Computed values

formula, theory, remark, barrier for exchange with a surface atom [eV]
isolated Cu adatom on Cu(100) with 0.25 ML of W substituted into the surface layer, DFT-PBEsol, not checked against measurements; a lower route may have been missed; the added element's arrangement is assumed, 0.491